First-principles data

r2SCAN+rVV10 gives the reaction Hf(HCOO)2* + 2 Cl* → Hf vacancy + HfCl2(HCOO)2(g) at a top Hf atom (originally bonded to 4 O and 3 Cl) on chlorinated monoclinic HfO₂(1̄11) surface at a Cl coverage of 9.2 nm⁻² (cell area 1.31 nm²) (remark: not checked against measurements; includes the strain of a crowded layer; may include a rearrangement of the surface) a desorption energy (E_des) of the etch product of 3.19 eV.